Computed values

The band of the Si-O stretch of OH bonded to Si (mixed with the bend of OH bonded to Si; motion of the slab's own bonds; 7 modes per cell) at the reacting site before the step O-SiMe3* + BCl3 → O-BCl2* + SiMe3Cl (earlier: SiMe3(NMe2) binds at O-H and loses NMe2 as HNMe2) on α-cristobalite SiO2(101) surface with 4.9 single silanol groups per nm² (1.6 nm² supercell) was studied in GGA-PBEsol (remark: such values missed their lab check in r2SCAN+rVV10), where its mean harmonic wavenumber weighted by IR intensity equals 904 cm^-1.
Within GGA-PBEsol, the band of the rock of CH3 bonded to Ru and Si (mixed with the rock of CH3 bonded to Si; the highest in wavenumber of 3 such; one mode per cell) at the reacting site after the step SiHMe3 → SiMe3* + H* on adsorbate-free Ru(0001) (1.0 nm² supercell) (remark: such values missed their lab check in r2SCAN+rVV10; the product may have lower forms) is found to have a harmonic normal-mode frequency of 795 cm^-1.